Calculated properties

cyclo[CCCH2CH2CCCH2CH]* + O* → cyclo[CCCH2CHCCCHCH2]* + OH* on Ir(211) by harmonic transition-state theory on rev-vdW-DF2 (remark: this method missed its lab check on barriers) → log10 of the forward rate constant in s⁻¹ at 200 °C, per site at unit coverages -3.1, log10 of the forward rate constant in s⁻¹ at 300 °C, per site at unit coverages -0.2, log10 of the forward rate constant in s⁻¹ at 400 °C, per site at unit coverages 1.8, log10 of the site-normalized backward rate constant in s⁻¹ at unit coverages, 300 °C 0.1
the reaction Mo(C6H6)2* → Mo(cyclo[CCHCHCHCHCH])(C6H6)* + H* on Mo(110) precovered with 4.6 NH per nm², 1.75 nm² cell by harmonic transition-state theory on optB88-vdW//rev-vdW-DF2 (remark: the same calculation in rev-vdW-DF2 missed its lab check on clean surfaces' barriers; may be too fast, as any rise to the separated fragments isn't counted) → log₁₀ of the forward rate constant k_f (s⁻¹) at 200 °C 4.8, log₁₀ of the forward rate constant k_f (s⁻¹) at 300 °C 6.3, log₁₀ of the forward rate constant k_f (s⁻¹) at 400 °C 7.3
CH3C(C)CHC(CH3)CO(ads) → CH3C(C)CHCCH3(ads) + CO(ads) on Ru(0001) by harmonic transition-state theory on optB88-vdW//rev-vdW-DF2 (remark: the same calculation in rev-vdW-DF2 missed its lab check on barriers) → log₁₀ of the forward rate constant k_f (s⁻¹) at 200 °C 3.2, log₁₀ of the forward rate constant k_f (s⁻¹) at 300 °C 5.0, log₁₀ of the forward rate constant k_f (s⁻¹) at 400 °C 6.3, log10 of the site-normalized backward rate constant in s⁻¹ at unit coverages, 300 °C 1.2
formation of adsorbed HCl from NiCl* and H*, leaving Ni*, on Al/Ni-terminated NiAl(110) by harmonic transition-state theory on r2SCAN+rVV10//rev-vdW-DF2 (remark: the same calculation in rev-vdW-DF2 missed its lab check on barriers; only an estimate, as no saddle converged) → log10 of the forward rate constant in s⁻¹ at 200 °C, per site at unit coverages -4.8, log10 of the forward rate constant in s⁻¹ at 300 °C, per site at unit coverages -1.3, log10 of the forward rate constant in s⁻¹ at 400 °C, per site at unit coverages 1.1, log10 of the site-normalized backward rate constant in s⁻¹ at unit coverages, 300 °C 13.1
surface reaction H2* + Cl* → HCl* + H* on the Rh(111) surface by harmonic transition-state theory on rev-vdW-DF2 (remark: this method missed its lab check on barriers; only an estimate, as no saddle converged) → log10 of the forward rate constant in s⁻¹ at 200 °C, per site at unit coverages -1.7, log10 of the forward rate constant in s⁻¹ at 300 °C, per site at unit coverages 0.9, log10 of the forward rate constant in s⁻¹ at 400 °C, per site at unit coverages 2.6, log10 of the site-normalized backward rate constant in s⁻¹ at unit coverages, 300 °C 8.2
reaction Al(N(CH3)2)2(iPr-amd)* → Al(N(CH3)2)(iPr-amd)* + N(CH3)2* on Al-terminated θ-CuAl2(001), iPr-amd: N,N'-diisopropylacetamidinate by harmonic transition-state theory on optB88-vdW//rev-vdW-DF2 (remark: the same calculation in rev-vdW-DF2 missed its lab check on barriers) → log₁₀ of the forward rate constant k_f (s⁻¹) at 200 °C 6.7, log₁₀ of the forward rate constant k_f (s⁻¹) at 300 °C 7.8, log₁₀ of the forward rate constant k_f (s⁻¹) at 400 °C 8.6, log10 of the site-normalized backward rate constant in s⁻¹ at unit coverages, 300 °C 4.9, log10 of the fraction of gas-phase collisions with the surface that lead to reaction at 300 °C 0.0
the reaction SiH2Cl* → SiHCl* + H* on Si-terminated C54-TiSi2(111) by harmonic transition-state theory on rev-vdW-DF2 (remark: this method missed its lab check on barriers) → log₁₀ of the forward rate constant k_f (s⁻¹) at 200 °C 10.7, log₁₀ of the forward rate constant k_f (s⁻¹) at 300 °C 11.0, log₁₀ of the forward rate constant k_f (s⁻¹) at 400 °C 11.2, log10 of the site-normalized backward rate constant in s⁻¹ at unit coverages, 300 °C 8.9
H loss from CH2N* to give HCN* and H* on the Si-terminated (10-11) facet of hexagonal-phase MoSi2 by harmonic transition-state theory on optB88-vdW//rev-vdW-DF2 (remark: the same calculation in rev-vdW-DF2 missed its lab check on barriers) → log₁₀ of the forward rate constant k_f (s⁻¹) at 200 °C 5.4, log₁₀ of the forward rate constant k_f (s⁻¹) at 300 °C 6.7, log₁₀ of the forward rate constant k_f (s⁻¹) at 400 °C 7.7, log10 of the site-normalized backward rate constant in s⁻¹ at unit coverages, 300 °C 4.4
the reaction Al(CH3CH(CH2)CH3)2* + CoCl2* → Al(CH3CH(CH2)CH3)2Cl* + CoCl* on Al/Co-terminated CoAl(110) by harmonic transition-state theory on optB88-vdW//rev-vdW-DF2 (remark: the same calculation in rev-vdW-DF2 missed its lab check on barriers; the program warned about an electronic state; the barrier may be too low, as DFT didn't follow the whole path) → log10 of the forward rate constant in s⁻¹ at 200 °C, per site at unit coverages 9.0, log10 of the forward rate constant in s⁻¹ at 300 °C, per site at unit coverages 9.7, log10 of the forward rate constant in s⁻¹ at 400 °C, per site at unit coverages 10.1, log10 of the site-normalized backward rate constant in s⁻¹ at unit coverages, 300 °C 6.8
reaction SiFCH3* → CH3* + SiF* on Ni-terminated δ-Ni2Si(100) (axes b < a < c) by harmonic transition-state theory on RPBE//rev-vdW-DF2 → log₁₀ of the forward rate constant k_f (s⁻¹) at 200 °C 7.1, log₁₀ of the forward rate constant k_f (s⁻¹) at 300 °C 8.2, log₁₀ of the forward rate constant k_f (s⁻¹) at 400 °C 8.9, log10 of the site-normalized backward rate constant in s⁻¹ at unit coverages, 300 °C 8.7
surface reaction SiI2N(C(CH3)(NCH3))(CH3)(ads) → SiIN(C(CH3)(NCH3))(CH3)(ads) + I(ads) on RuSi(110) (CsCl structure type, Ru/Si termination) by harmonic transition-state theory on optB88-vdW//rev-vdW-DF2 (remark: the same calculation in rev-vdW-DF2 missed its lab check on barriers; the saddle has no imaginary mode on a rigid slab) → log₁₀ of the forward rate constant k_f (s⁻¹) at 200 °C 9.0, log₁₀ of the forward rate constant k_f (s⁻¹) at 300 °C 9.6, log₁₀ of the forward rate constant k_f (s⁻¹) at 400 °C 10.1, log10 of the site-normalized backward rate constant in s⁻¹ at unit coverages, 300 °C 6.7
H2_ads + Cl_ads -> HCl_ads + H_ads on Al3Ta(110) (Al-terminated) by harmonic transition-state theory on optB88-vdW//rev-vdW-DF2 (remark: the same calculation in rev-vdW-DF2 missed its lab check on barriers) → log10 of the forward rate constant in s⁻¹ at 200 °C, per site at unit coverages -4.9, log10 of the forward rate constant in s⁻¹ at 300 °C, per site at unit coverages -2.3, log10 of the forward rate constant in s⁻¹ at 400 °C, per site at unit coverages -0.4, log10 of the site-normalized backward rate constant in s⁻¹ at unit coverages, 300 °C 12.6
the reaction OH* → H* + O* on Al-terminated RuAl(100) precovered with 20.5 O per nm², 1.07 nm² cell by harmonic transition-state theory on rev-vdW-DF2 (remark: this method missed its lab check on clean surfaces' barriers; the surface itself rearranges; the layer rearranges into a higher form than its reference, and a lower one may exist; an adsorbed state may be short-lived; the layer has a lower arrangement that the search missed; the barrier may be too high, as the path starts above the reactants' lowest state; the saddle has no imaginary mode on a rigid slab; may include a further rebuilding of the surface) → log₁₀ of the forward rate constant k_f (s⁻¹) at 200 °C -15.6, log₁₀ of the forward rate constant k_f (s⁻¹) at 300 °C -10.5, log₁₀ of the forward rate constant k_f (s⁻¹) at 400 °C -7.0
CH3N(CH2)CH2C(CH2)O* + O* → CH2N(CH2)CH2C(CH2)O* + OH* on Cu(111) by harmonic transition-state theory on r2SCAN+rVV10//rev-vdW-DF2 (remark: the same calculation in rev-vdW-DF2 missed its lab check on barriers) → log10 of the forward rate constant in s⁻¹ at 200 °C, per site at unit coverages 5.4, log10 of the forward rate constant in s⁻¹ at 300 °C, per site at unit coverages 6.9, log10 of the forward rate constant in s⁻¹ at 400 °C, per site at unit coverages 8.0, log10 of the site-normalized backward rate constant in s⁻¹ at unit coverages, 300 °C 7.8
SiH2Cl2* → SiH2Cl* + Cl* on Si-terminated HfSi(210) (b < c < a) by harmonic transition-state theory on optB88-vdW//rev-vdW-DF2 (remark: the same calculation in rev-vdW-DF2 missed its lab check on barriers; it probably has a faster way to split) → log₁₀ of the forward rate constant k_f (s⁻¹) at 200 °C 10.3, log₁₀ of the forward rate constant k_f (s⁻¹) at 300 °C 10.7, log₁₀ of the forward rate constant k_f (s⁻¹) at 400 °C 10.9, log10 of the site-normalized backward rate constant in s⁻¹ at unit coverages, 300 °C 5.0, log10 of the fraction of gas-phase collisions with the surface that lead to reaction at 300 °C 0.0
the reaction NbH3(Cp)* → NbH2(Cp)* + H* on Si-terminated NbSi2(10-12) by harmonic transition-state theory on RPBE//rev-vdW-DF2 (remark: the surface itself rearranges) → log₁₀ of the forward rate constant k_f (s⁻¹) at 200 °C 10.5, log₁₀ of the forward rate constant k_f (s⁻¹) at 300 °C 11.0, log₁₀ of the forward rate constant k_f (s⁻¹) at 400 °C 11.4, log10 of the site-normalized backward rate constant in s⁻¹ at unit coverages, 300 °C 5.6